Compound, Case, Method, Remark, E_seg vs. substitutional solute in bulk Al₂O₃ (E_seg < 0: segregation favored) [eV]
Ca substituting for Al at the (01-12) twin boundary in corundum Al2O3, "substituting on the most compressed Al site, charge -1, one solute atom per 0.98 nm²", r2SCAN, not checked against measurements; no finite-size charge correction, 0.27